Relaxed structures from a DFT study of Sc on Si's site at the Si core of the basal 90° Shockley partial in SiC (P63mc)

They can include metastable forms and reference structures, such as a clean host or a free molecule. Learned potentials proposed many of the starting structures, and made any amorphous part.

The defect in the dipole's cell (C448ScSi447, charge +1), relaxed in r2SCAN:
896
Lattice="19.5304 -20.1947 -1.4829 17.7455 20.1947 1.5496 0 0 12.3107" pbc="T T T"
C 7.01 -2.979 -0.083
Si 5.332 -2.253 -0.098
C 19.109 -17.966 -0.01
Si 20.907 -17.344 -0.019
C 15.693 -15.417 0.013
C 20.987 -15.45 0.001
Si 17.47 -14.796 0.01
Si 22.779 -14.828 0.003
C 17.501 -12.903 0.024
C 22.815 -12.923 0.025
Si 15.738 -12.27 0.027
Si 21.043 -12.287 0.026
Si 26.389 -12.319 0.045
C 10.427 -10.413 0.029
C 15.736 -10.393 0.04
C 21.051 -10.391 0.04
C 26.397 -10.401 0.049
Si 13.963 -9.774 0.039
Si 19.271 -9.759 0.043
Si 24.615 -9.756 0.045
C 8.646 -7.951 0.007
Si 10.418 -7.354 0.039
C 31.793 -5.287 0.025
Si 6.933 -4.852 -0.031
C 33.719 -2.81 0.011
Si 31.958 -2.121 0.043
C 13.94 -7.897 0.053
C 19.248 -7.862 0.057
C 24.607 -7.84 0.054
C 29.968 -7.825 0.05
Si 15.694 -7.256 0.06
Si 21.018 -7.233 0.057
Si 26.388 -7.195 0.057
C 10.411 -5.507 0.062
C 15.643 -5.373 0.079
C 20.965 -5.34 0.07
C 26.364 -5.275 0.065
Si 12.137 -4.816 0.082
Si 17.39 -4.726 0.078
Si 22.732 -4.699 0.072
Si 28.154 -4.615 0.065
C 12.083 -2.932 0.127
C 17.277 -2.833 0.095
C 22.623 -2.801 0.089
C 28.106 -2.66 0.086
Si 15.48 -2.217 0.112
Si 20.792 -2.189 0.089
Si 26.184 -2.121 0.084
C 15.258 -0.332 0.138
C 20.587 -0.304 0.104
C 25.794 -0.261 0.056
C 32.276 -0.289 0.086
Si 18.772 0.324 0.106
Si 10.319 -2.407 0.155
Si 13.429 0.28 0.19
Si 28.687 0.608 0.246
C 9.898 -0.574 0.452
C 8.309 -0.559 1.102
Si 7.889 -2.391 1.443
C 2.931 -0.318 1.426
Si 4.76 0.292 1.373
C 4.94 2.183 1.437
Si 6.78 2.766 1.441
Si 18.258 -17.329 1.533
C 23.66 -15.472 1.537
C 18.333 -15.437 1.546
Si 20.116 -14.81 1.544
Si 7.765 -7.349 1.539
C 7.778 -5.494 1.523
C 4.435 -2.875 1.453
Si 2.711 -2.213 1.461
Si 34.667 -2.176 1.547
C 34.898 -0.284 1.536
C 29.694 -0.24 1.544
Si 36.694 0.336 1.53
Si 26.644 0.579 1.476
C 6.822 4.675 1.496
Si 10.429 10.435 1.542
C 15.797 12.312 1.535
C 21.099 12.283 1.536
Si 17.582 12.934 1.532
Si 22.87 12.888 1.537
Si 12.233 12.987 1.525
C 17.64 14.827 1.515
C 22.907 14.763 1.515
Si 14.092 15.492 1.512
Si 19.432 15.454 1.508
C 19.551 17.35 1.48
Si 17.807 17.999 1.486
Si 14.839 -14.772 1.553
C 14.855 -12.891 1.564
C 20.152 -12.912 1.561
C 25.489 -12.948 1.577
Si 13.093 -12.262 1.567
Si 18.385 -12.28 1.564
Si 23.713 -12.299 1.569
C 13.088 -10.4 1.576
C 18.388 -10.391 1.579
C 23.723 -10.393 1.581
Si 11.312 -9.802 1.571
Si 16.613 -9.761 1.581
Si 21.941 -9.757 1.581
Si 27.289 -9.756 1.591
C 11.3 -7.942 1.579
C 16.586 -7.872 1.596
C 21.925 -7.852 1.594
C 27.292 -7.828 1.593
Si 13.052 -7.294 1.594
Si 18.349 -7.242 1.598
Si 23.702 -7.217 1.595
Si 29.078 -7.189 1.593
C 13.017 -5.422 1.617
C 18.293 -5.354 1.613
C 23.662 -5.314 1.607
C 29.092 -5.259 1.588
Si 9.54 -4.917 1.602
Si 14.75 -4.75 1.622
Si 20.05 -4.715 1.612
Si 25.44 -4.659 1.613
Si 30.925 -4.673 1.582
C 14.65 -2.858 1.649
C 19.934 -2.822 1.625
C 30.999 -2.776 1.574
C 25.354 -2.748 1.64
Si 18.124 -2.202 1.634
Si 23.495 -2.165 1.63
Si 29.218 -2.114 1.575
C 17.925 -0.316 1.646
C 23.283 -0.278 1.647
Si 21.442 0.341 1.638
Si 31.506 0.39 1.558
C 10.512 2.085 1.647
C 15.942 2.203 1.637
C 21.264 2.229 1.613
C 31.598 2.283 1.564
C 26.428 2.413 1.587
Si 12.305 2.77 1.642
Si 17.703 2.839 1.621
Si 22.999 2.878 1.598
Si 33.38 2.892 1.552
Si 28.163 3.049 1.558
C 12.239 4.673 1.599
C 17.618 4.727 1.597
C 22.931 4.757 1.587
C 28.184 4.879 1.577
Si 8.628 5.285 1.56
Si 14.022 5.333 1.596
Si 19.381 5.367 1.591
Si 24.672 5.424 1.578
Si 29.953 5.47 1.568
C 8.637 7.218 1.554
C 13.993 7.241 1.574
C 19.341 7.258 1.574
C 24.649 7.293 1.572
C 29.954 7.331 1.579
Si 12.205 7.864 1.567
Si 17.559 7.881 1.572
Si 22.872 7.893 1.571
Si 28.181 7.928 1.575
C 12.205 9.78 1.55
C 17.55 9.772 1.556
C 22.858 9.764 1.56
Si 15.775 10.41 1.552
Si 21.089 10.397 1.554
Si 26.396 10.383 1.567
C 9.556 -3.087 1.666
Si 12.866 -2.259 1.675
Si 16.108 0.31 1.667
C 12.578 -0.376 1.757
Si 10.705 0.186 1.89
Si 7.493 0.207 2.75
C 5.62 -0.36 2.883
Si 6.933 -4.852 3.047
C 7.01 -2.979 2.995
Si 5.332 -2.253 2.98
Si 2.078 0.321 2.977
C 7.687 2.104 2.97
C 2.245 2.213 2.997
Si 4.059 2.825 2.985
Si 5.932 5.33 3.037
Si 22.068 15.423 3.045
C 16.89 17.365 3.03
C 19.11 -17.968 3.07
Si 20.908 -17.345 3.06
C 20.987 -15.45 3.079
C 15.692 -15.418 3.089
Si 17.47 -14.796 3.087
Si 22.779 -14.828 3.081
C 17.5 -12.904 3.101
C 22.815 -12.923 3.103
Si 15.738 -12.271 3.105
Si 21.043 -12.287 3.103
Si 26.389 -12.32 3.123
C 10.428 -10.412 3.108
C 15.735 -10.393 3.116
C 21.051 -10.39 3.117
C 26.398 -10.401 3.127
Si 13.963 -9.773 3.118
Si 19.272 -9.759 3.12
Si 24.618 -9.754 3.123
C 8.646 -7.951 3.084
C 13.94 -7.896 3.131
C 19.248 -7.862 3.134
C 24.613 -7.835 3.132
C 29.972 -7.834 3.132
Si 10.418 -7.354 3.118
Si 15.694 -7.256 3.137
Si 21.019 -7.233 3.135
Si 26.397 -7.191 3.134
C 10.41 -5.507 3.14
C 20.966 -5.339 3.147
C 26.386 -5.265 3.139
C 31.813 -5.323 3.12
Si 22.733 -4.697 3.147
Si 28.189 -4.612 3.127
C 33.74 -2.811 3.097
C 28.203 -2.645 3.117
Si 31.981 -2.155 3.103
C 32.28 -0.263 3.1
Si 34.075 0.351 3.082
Si 29.101 0.559 3.054
C 34.217 2.244 3.09
C 23.889 2.268 3.146
C 28.984 2.366 3.097
Si 9.546 2.692 3.138
Si 20.364 2.853 3.149
Si 25.584 2.977 3.142
Si 30.793 2.957 3.094
C 9.53 4.626 3.117
C 14.938 4.711 3.139
C 20.282 4.737 3.131
C 25.555 4.832 3.126
C 30.805 4.819 3.105
Si 11.322 5.296 3.129
Si 16.711 5.355 3.132
Si 22.035 5.382 3.125
Si 27.302 5.48 3.113
C 11.312 7.22 3.108
C 16.672 7.254 3.113
C 21.999 7.266 3.112
C 27.296 7.333 3.114
Si 9.531 7.862 3.093
Si 14.885 7.875 3.11
Si 20.221 7.884 3.11
Si 25.52 7.916 3.111
C 9.537 9.786 3.082
C 14.88 9.776 3.093
C 20.207 9.767 3.096
C 25.51 9.773 3.105
Si 13.103 10.42 3.085
Si 18.437 10.405 3.091
Si 23.736 10.387 3.097
C 13.12 12.338 3.069
C 18.455 12.301 3.074
C 23.737 12.259 3.08
Si 14.917 12.948 3.07
Si 20.232 12.919 3.071
C 14.969 14.844 3.054
C 20.286 14.808 3.051
Si 16.775 15.468 3.05
C 15.642 -5.373 3.156
Si 12.137 -4.817 3.16
Si 17.389 -4.727 3.155
C 12.083 -2.932 3.205
C 17.275 -2.834 3.171
C 22.623 -2.8 3.159
Si 10.319 -2.407 3.233
Si 15.479 -2.217 3.189
Si 20.794 -2.191 3.162
Si 26.306 -2.093 3.15
C 15.257 -0.332 3.215
C 20.597 -0.305 3.168
C 26.165 -0.185 3.185
Si 18.778 0.324 3.176
Si 24.138 0.405 3.167
C 13.248 2.172 3.192
C 18.614 2.216 3.16
Si 15.021 2.819 3.172
Si 13.428 0.28 3.267
C 9.897 -0.574 3.529
C 8.309 -0.559 4.18
C 4.435 -2.876 4.531
Si 7.889 -2.391 4.521
Si 2.711 -2.213 4.54
C 2.933 -0.318 4.506
Si 4.761 0.292 4.452
C 4.941 2.183 4.515
Si 6.78 2.766 4.519
Si 18.253 -17.329 4.611
C 23.659 -15.472 4.615
C 18.331 -15.438 4.623
Si 14.84 -14.767 4.632
Si 20.114 -14.811 4.621
C 14.858 -12.887 4.642
C 20.152 -12.912 4.638
Si 13.094 -12.263 4.643
Si 18.385 -12.28 4.642
Si 23.713 -12.299 4.646
Si 7.765 -7.349 4.617
C 7.778 -5.494 4.601
C 31.009 -2.771 4.644
Si 34.674 -2.183 4.635
Si 29.228 -2.095 4.635
C 34.896 -0.29 4.624
C 29.675 -0.219 4.562
Si 36.698 0.335 4.613
Si 31.483 0.4 4.609
C 31.592 2.286 4.628
Si 33.378 2.892 4.629
C 6.822 4.675 4.574
C 28.184 4.871 4.642
Si 8.629 5.285 4.638
Si 29.952 5.463 4.648
C 8.637 7.217 4.632
Si 12.206 7.864 4.645
Si 17.559 7.881 4.649
Si 22.869 7.897 4.65
C 12.208 9.779 4.628
C 17.55 9.772 4.633
C 22.855 9.766 4.638
Si 10.43 10.431 4.622
Si 15.775 10.409 4.629
Si 21.087 10.398 4.632
Si 26.396 10.382 4.645
C 15.796 12.312 4.613
C 21.097 12.284 4.614
Si 17.582 12.933 4.61
Si 22.869 12.888 4.615
Si 12.241 12.968 4.613
C 17.64 14.826 4.592
C 22.906 14.764 4.593
Si 14.101 15.484 4.595
Si 19.432 15.453 4.585
C 19.552 17.35 4.558
Si 17.81 17.998 4.565
C 18.013 19.893 4.551
C 25.489 -12.948 4.655
C 13.088 -10.4 4.653
C 18.388 -10.392 4.656
C 23.724 -10.392 4.658
Si 11.313 -9.802 4.65
Si 16.613 -9.761 4.658
Si 21.941 -9.756 4.659
Si 27.29 -9.756 4.668
C 11.3 -7.943 4.657
C 16.586 -7.873 4.673
C 21.927 -7.85 4.671
C 27.295 -7.826 4.671
Si 13.052 -7.294 4.672
Si 18.349 -7.242 4.675
Si 23.705 -7.213 4.671
Si 29.08 -7.187 4.671
C 13.017 -5.422 4.695
C 18.292 -5.354 4.69
C 23.668 -5.308 4.679
C 29.096 -5.252 4.666
Si 9.54 -4.916 4.68
Si 14.75 -4.75 4.7
Si 20.049 -4.715 4.687
Si 30.93 -4.675 4.659
Si 25.448 -4.648 4.675
C 9.556 -3.087 4.744
C 14.65 -2.858 4.727
C 19.932 -2.822 4.697
C 25.376 -2.731 4.676
Si 18.123 -2.202 4.708
Si 23.505 -2.162 4.685
C 17.926 -0.316 4.716
C 23.294 -0.276 4.689
Si 16.108 0.31 4.741
Si 21.447 0.343 4.692
C 10.512 2.085 4.724
C 15.943 2.203 4.713
C 21.262 2.229 4.687
C 26.436 2.394 4.697
Si 12.305 2.77 4.719
Si 17.704 2.839 4.697
Si 22.993 2.88 4.687
Si 28.164 3.033 4.663
C 12.239 4.673 4.677
C 17.619 4.727 4.674
C 22.928 4.76 4.667
Si 14.022 5.332 4.673
Si 19.382 5.366 4.667
Si 24.665 5.438 4.661
C 13.994 7.241 4.652
C 19.342 7.258 4.651
C 24.644 7.303 4.652
C 29.955 7.326 4.652
Si 28.181 7.93 4.653
Si 12.866 -2.259 4.753
C 12.578 -0.376 4.834
Si 26.688 0.562 4.908
Si 10.705 0.186 4.968
Si 7.493 0.207 5.828
C 5.621 -0.36 5.962
Si 28.836 0.56 6.021
C 7.688 2.105 6.048
C 19.105 -17.967 6.147
Si 20.904 -17.345 6.138
Si 6.933 -4.852 6.125
C 7.01 -2.979 6.073
Si 5.332 -2.254 6.058
C 32.244 -0.263 6.135
Si 2.077 0.321 6.057
C 2.244 2.213 6.076
Si 4.059 2.825 6.064
Si 5.932 5.33 6.114
Si 20.232 12.92 6.15
C 14.973 14.843 6.138
C 20.286 14.808 6.129
Si 22.068 15.423 6.123
Si 16.778 15.467 6.131
C 16.895 17.364 6.112
C 20.986 -15.45 6.156
C 15.692 -15.418 6.165
Si 17.467 -14.797 6.166
Si 22.778 -14.829 6.158
C 17.5 -12.904 6.179
C 22.815 -12.923 6.18
Si 15.739 -12.27 6.183
Si 21.043 -12.287 6.18
Si 26.389 -12.32 6.2
C 10.427 -10.414 6.186
C 15.736 -10.392 6.194
C 21.051 -10.391 6.194
C 26.397 -10.401 6.204
Si 13.963 -9.774 6.196
Si 19.271 -9.758 6.197
Si 24.617 -9.754 6.2
C 8.646 -7.951 6.162
C 13.939 -7.897 6.209
C 19.248 -7.862 6.21
C 24.612 -7.835 6.208
C 29.972 -7.833 6.21
Si 10.418 -7.354 6.195
Si 15.694 -7.256 6.214
Si 21.019 -7.232 6.211
Si 26.395 -7.189 6.209
C 10.411 -5.507 6.218
C 15.642 -5.373 6.234
C 20.965 -5.339 6.222
C 26.378 -5.262 6.212
C 31.81 -5.321 6.201
Si 12.137 -4.817 6.238
Si 17.389 -4.726 6.232
Si 22.733 -4.697 6.218
Si 28.175 -4.596 6.197
C 17.276 -2.834 6.248
C 22.622 -2.798 6.219
C 33.732 -2.808 6.179
C 28.167 -2.608 6.178
Si 20.792 -2.189 6.23
Si 31.969 -2.153 6.176
Si 26.219 -2.09 6.237
C 20.593 -0.303 6.23
Si 18.776 0.325 6.245
Si 34.052 0.353 6.16
C 18.611 2.216 6.236
C 34.21 2.243 6.164
C 23.867 2.259 6.23
C 29.025 2.404 6.17
Si 9.547 2.692 6.216
Si 15.021 2.819 6.249
Si 20.36 2.852 6.227
Si 25.56 2.986 6.224
Si 30.782 2.962 6.175
C 9.53 4.626 6.195
C 14.938 4.711 6.217
C 20.281 4.737 6.208
C 25.546 4.839 6.202
C 30.816 4.828 6.177
Si 11.322 5.296 6.207
Si 16.711 5.355 6.21
Si 22.033 5.383 6.205
Si 27.301 5.474 6.188
C 11.312 7.221 6.186
C 16.673 7.253 6.191
C 21.999 7.267 6.191
C 27.296 7.329 6.189
Si 9.531 7.861 6.172
Si 14.886 7.874 6.188
Si 20.22 7.885 6.188
Si 25.52 7.914 6.191
C 9.537 9.784 6.161
C 14.882 9.774 6.172
C 20.207 9.768 6.174
C 25.51 9.772 6.185
Si 13.105 10.415 6.167
Si 18.437 10.405 6.17
Si 23.736 10.387 6.175
C 13.125 12.328 6.155
C 18.454 12.301 6.153
C 23.737 12.259 6.158
Si 14.918 12.945 6.152
C 12.083 -2.932 6.283
Si 10.319 -2.407 6.311
Si 15.48 -2.217 6.266
C 15.258 -0.332 6.29
C 25.825 -0.234 6.336
Si 13.428 0.28 6.344
Si 24.041 0.369 6.272
C 13.248 2.172 6.269
C 9.898 -0.574 6.607
C 8.31 -0.559 7.258
Si 4.76 0.292 7.53
C 4.435 -2.876 7.609
Si 7.889 -2.391 7.598
Si 2.712 -2.213 7.618
C 2.932 -0.318 7.585
C 29.611 -0.212 7.602
C 4.94 2.183 7.593
Si 6.78 2.766 7.597
C 19.551 17.35 7.638
Si 17.809 17.998 7.648
C 18.011 19.893 7.632
Si 18.243 -17.33 7.689
C 23.659 -15.472 7.692
C 18.331 -15.437 7.701
Si 14.84 -14.768 7.71
Si 20.113 -14.811 7.698
C 14.858 -12.886 7.719
C 20.153 -12.912 7.716
C 25.488 -12.948 7.732
Si 13.093 -12.267 7.721
Si 18.386 -12.278 7.719
Si 23.712 -12.299 7.723
C 13.087 -10.403 7.731
C 18.388 -10.39 7.732
C 23.723 -10.393 7.735
Si 11.313 -9.804 7.727
Si 16.613 -9.761 7.736
Si 21.939 -9.759 7.736
Si 27.289 -9.755 7.745
C 11.3 -7.944 7.735
C 21.922 -7.854 7.748
C 27.291 -7.826 7.747
Si 7.765 -7.349 7.695
Si 13.052 -7.295 7.749
Si 23.698 -7.22 7.748
Si 29.075 -7.183 7.744
C 7.778 -5.495 7.678
C 29.083 -5.25 7.736
Si 30.914 -4.662 7.732
C 30.978 -2.767 7.711
Si 34.659 -2.174 7.719
Si 29.192 -2.078 7.7
C 34.879 -0.282 7.703
Si 36.684 0.337 7.69
Si 31.419 0.391 7.658
C 31.591 2.283 7.696
Si 33.368 2.888 7.707
Si 28.169 3.034 7.709
C 6.822 4.675 7.651
C 22.924 4.759 7.748
C 28.183 4.873 7.718
Si 8.628 5.285 7.716
Si 19.38 5.366 7.745
Si 24.666 5.428 7.746
Si 29.954 5.466 7.718
C 8.637 7.217 7.71
C 13.994 7.24 7.73
C 19.341 7.258 7.729
C 24.646 7.296 7.734
C 29.954 7.329 7.727
Si 12.206 7.864 7.724
Si 17.559 7.881 7.727
Si 22.87 7.894 7.729
Si 28.181 7.925 7.731
C 12.207 9.779 7.709
C 17.549 9.772 7.712
C 22.856 9.765 7.716
Si 10.43 10.432 7.7
Si 15.775 10.41 7.708
Si 21.088 10.398 7.71
Si 26.396 10.382 7.723
C 15.796 12.313 7.694
C 21.098 12.283 7.692
Si 17.582 12.934 7.69
Si 22.87 12.888 7.692
Si 12.24 12.971 7.693
C 17.639 14.827 7.674
C 22.906 14.763 7.67
Si 14.098 15.486 7.677
Si 19.432 15.453 7.665
C 16.586 -7.872 7.75
Si 18.349 -7.241 7.752
C 13.018 -5.422 7.772
C 18.293 -5.353 7.767
C 23.653 -5.32 7.756
Si 9.54 -4.916 7.758
Si 14.75 -4.75 7.778
Si 20.05 -4.715 7.764
Si 25.428 -4.668 7.751
C 9.557 -3.087 7.821
C 14.652 -2.857 7.805
C 19.935 -2.82 7.772
C 25.321 -2.772 7.751
Si 12.867 -2.259 7.83
Si 18.124 -2.2 7.784
Si 23.466 -2.166 7.765
C 17.925 -0.315 7.79
C 23.192 -0.285 7.786
Si 16.108 0.311 7.817
Si 21.403 0.337 7.781
C 10.513 2.085 7.802
C 15.941 2.203 7.79
C 21.249 2.229 7.769
C 26.423 2.403 7.752
Si 12.306 2.77 7.797
Si 17.702 2.838 7.774
Si 22.984 2.878 7.766
C 12.24 4.673 7.755
C 17.617 4.727 7.751
Si 14.022 5.332 7.751
C 12.58 -0.376 7.912
Si 26.554 0.552 7.903
Si 10.706 0.186 8.045
Si 7.493 0.206 8.906
C 5.621 -0.36 9.039
Si 28.66 0.584 8.979
Si 5.332 -2.253 9.135
C 32.233 -0.283 9.134
Si 2.073 0.322 9.133
C 7.688 2.104 9.125
Si 4.057 2.825 9.141
C 19.102 -17.967 9.223
Si 20.902 -17.345 9.214
C 20.985 -15.45 9.234
C 15.706 -15.4 9.245
Si 17.472 -14.788 9.243
Si 22.778 -14.829 9.235
C 8.647 -7.952 9.24
Si 6.933 -4.852 9.202
C 7.01 -2.98 9.151
C 28.095 -2.655 9.223
Si 31.944 -2.115 9.227
Si 33.997 0.359 9.239
C 2.242 2.213 9.153
C 34.203 2.248 9.244
C 29.023 2.383 9.236
C 30.81 4.832 9.246
Si 5.931 5.33 9.192
Si 9.531 7.862 9.25
C 9.536 9.787 9.239
C 14.88 9.776 9.25
Si 13.103 10.421 9.248
Si 18.437 10.405 9.247
C 13.12 12.339 9.239
C 18.455 12.301 9.231
C 23.738 12.258 9.236
Si 14.916 12.949 9.232
Si 20.232 12.919 9.227
C 14.967 14.846 9.22
C 20.287 14.808 9.207
Si 22.068 15.423 9.201
Si 16.773 15.47 9.211
C 16.885 17.367 9.192
C 17.505 -12.897 9.257
C 22.815 -12.923 9.258
Si 15.741 -12.27 9.259
Si 21.042 -12.288 9.258
Si 26.389 -12.319 9.278
C 10.428 -10.416 9.263
C 15.736 -10.391 9.272
C 21.05 -10.392 9.272
C 26.396 -10.4 9.282
Si 13.963 -9.774 9.272
Si 19.271 -9.759 9.275
Si 24.615 -9.757 9.278
C 13.94 -7.897 9.286
C 19.246 -7.863 9.289
C 24.606 -7.84 9.286
C 29.967 -7.822 9.288
Si 10.419 -7.354 9.273
Si 15.695 -7.256 9.292
Si 21.016 -7.235 9.289
Si 26.387 -7.196 9.286
C 10.411 -5.507 9.295
C 15.643 -5.372 9.312
C 20.962 -5.341 9.301
C 26.362 -5.278 9.288
C 31.789 -5.283 9.289
Si 12.137 -4.817 9.315
Si 17.39 -4.726 9.31
Si 22.728 -4.703 9.299
Si 28.149 -4.608 9.262
C 17.28 -2.832 9.327
C 22.61 -2.807 9.308
C 33.71 -2.805 9.263
Si 15.482 -2.217 9.344
Si 20.783 -2.189 9.314
Si 26.168 -2.122 9.284
C 20.562 -0.305 9.32
Si 18.762 0.324 9.33
Si 23.99 0.359 9.334
C 13.249 2.172 9.348
C 18.604 2.216 9.316
C 23.868 2.254 9.307
Si 9.547 2.692 9.294
Si 15.021 2.819 9.327
Si 20.353 2.853 9.305
Si 25.579 2.952 9.302
Si 30.796 2.959 9.25
C 9.53 4.626 9.273
C 14.938 4.711 9.295
C 20.277 4.738 9.287
C 25.554 4.814 9.289
Si 11.322 5.296 9.285
Si 16.711 5.355 9.288
Si 22.029 5.383 9.283
Si 27.307 5.46 9.269
C 11.312 7.22 9.264
C 16.672 7.253 9.269
C 21.997 7.267 9.269
C 27.298 7.32 9.27
Si 14.884 7.875 9.266
Si 20.219 7.885 9.266
Si 25.522 7.913 9.269
C 20.207 9.767 9.251
C 25.512 9.771 9.262
Si 23.737 10.386 9.253
C 12.083 -2.932 9.36
Si 10.319 -2.407 9.388
C 15.261 -0.332 9.369
C 25.751 -0.264 9.354
Si 13.43 0.28 9.422
C 9.898 -0.574 9.685
C 8.31 -0.559 10.335
Si 4.76 0.292 10.607
C 4.435 -2.876 10.686
Si 7.889 -2.391 10.676
Si 2.712 -2.213 10.694
C 2.932 -0.318 10.66
C 4.94 2.183 10.67
Si 6.78 2.766 10.674
C 6.822 4.675 10.729
C 17.64 14.827 10.75
C 22.907 14.763 10.748
Si 19.432 15.454 10.742
C 19.55 17.351 10.714
Si 17.806 17.999 10.723
C 18.004 19.894 10.707
Si 18.248 -17.329 10.766
C 23.659 -15.472 10.77
C 18.332 -15.436 10.779
Si 14.842 -14.765 10.784
Si 20.114 -14.811 10.777
C 14.859 -12.885 10.798
C 20.153 -12.911 10.795
C 25.488 -12.948 10.81
Si 13.094 -12.266 10.798
Si 18.386 -12.278 10.798
Si 23.712 -12.3 10.801
C 13.087 -10.402 10.808
C 18.388 -10.39 10.812
C 23.722 -10.394 10.814
Si 11.313 -9.803 10.804
Si 16.613 -9.761 10.814
Si 21.939 -9.759 10.814
Si 27.289 -9.754 10.824
C 11.301 -7.943 10.812
C 16.586 -7.872 10.829
C 21.921 -7.855 10.826
C 27.289 -7.823 10.826
Si 7.765 -7.349 10.772
Si 13.052 -7.294 10.827
Si 18.349 -7.242 10.831
Si 23.697 -7.221 10.827
Si 29.072 -7.174 10.824
C 7.778 -5.495 10.756
C 18.293 -5.353 10.846
C 23.653 -5.321 10.837
C 29.065 -5.228 10.818
Si 9.54 -4.916 10.835
Si 20.05 -4.715 10.845
Si 25.429 -4.672 10.835
Si 30.873 -4.6 10.812
C 25.33 -2.772 10.845
C 30.877 -2.6 10.8
Si 23.465 -2.169 10.85
Si 34.657 -2.175 10.786
Si 28.927 -2.067 10.804
C 34.864 -0.285 10.769
C 28.551 -0.175 10.788
Sc 31.027 0.302 10.779
Si 36.675 0.337 10.763
Si 26.606 0.403 10.838
C 21.246 2.228 10.845
C 26.48 2.292 10.825
C 31.606 2.386 10.789
Si 22.981 2.878 10.836
Si 33.36 2.903 10.785
Si 28.189 2.993 10.794
C 12.239 4.673 10.832
C 17.617 4.727 10.831
C 22.923 4.759 10.822
C 28.187 4.843 10.802
Si 8.628 5.285 10.793
Si 14.022 5.332 10.829
Si 19.38 5.366 10.824
Si 24.664 5.431 10.815
Si 29.957 5.451 10.799
C 8.636 7.218 10.787
C 13.993 7.241 10.808
C 19.341 7.258 10.808
C 24.645 7.297 10.808
C 29.954 7.32 10.808
Si 12.204 7.865 10.801
Si 17.558 7.881 10.805
Si 22.869 7.895 10.805
Si 28.183 7.923 10.808
C 12.205 9.78 10.786
C 17.55 9.772 10.789
C 22.856 9.765 10.793
Si 10.428 10.437 10.778
Si 15.775 10.41 10.786
Si 21.088 10.398 10.787
Si 26.397 10.381 10.8
C 15.797 12.312 10.77
C 21.098 12.283 10.77
Si 17.582 12.934 10.767
Si 22.87 12.887 10.77
Si 12.231 12.99 10.777
Si 14.088 15.496 10.757
C 13.018 -5.422 10.85
Si 14.751 -4.75 10.855
C 9.557 -3.087 10.899
C 14.652 -2.857 10.882
C 19.935 -2.82 10.858
Si 12.867 -2.258 10.908
Si 18.124 -2.2 10.867
C 17.925 -0.314 10.879
C 23.174 -0.291 10.863
Si 16.108 0.31 10.9
Si 21.394 0.336 10.86
C 10.513 2.085 10.88
C 15.941 2.203 10.87
Si 12.306 2.77 10.875
Si 17.702 2.838 10.855
C 12.58 -0.376 10.989
Si 10.706 0.186 11.123
Si 7.493 0.207 11.983
C 5.62 -0.36 12.116
Si 2.074 0.322 12.207
C 7.687 2.104 12.203
C 2.243 2.213 12.229
Si 4.058 2.825 12.218
Si 34.027 0.358 12.309
C 34.208 2.249 12.321
C 29.032 2.405 12.35
Si 25.581 2.955 12.346
Si 30.803 2.969 12.324
C 9.53 4.626 12.35
C 25.556 4.815 12.341
Si 5.932 5.33 12.269
Si 27.307 5.462 12.338
C 11.311 7.221 12.341
C 16.672 7.254 12.347
C 21.998 7.266 12.346
C 27.299 7.32 12.345
Si 9.531 7.862 12.326
Si 14.884 7.875 12.344
Si 20.22 7.885 12.344
Si 25.522 7.912 12.344
C 9.535 9.787 12.316
C 14.88 9.776 12.327
C 20.207 9.767 12.329
C 25.512 9.771 12.339
Si 13.103 10.42 12.321
Si 18.437 10.405 12.325
Si 23.737 10.386 12.33
C 13.121 12.337 12.308
C 18.456 12.301 12.308
C 23.738 12.258 12.314
Si 14.918 12.948 12.305
Si 20.233 12.919 12.305
C 14.968 14.844 12.291
C 20.287 14.808 12.284
Si 22.068 15.423 12.278
Si 16.773 15.47 12.285
C 16.884 17.368 12.266
Si 24.022 0.361 12.374
C 13.248 2.172 12.426
C 18.61 2.215 12.396
C 23.875 2.253 12.367
Si 9.547 2.692 12.371
Si 15.021 2.819 12.406
Si 20.359 2.852 12.384
C 14.938 4.711 12.373
C 20.28 4.737 12.366
C 30.813 4.838 12.35
Si 11.322 5.296 12.362
Si 16.71 5.355 12.366
Si 22.032 5.382 12.359
C 18.006 19.894 13.778
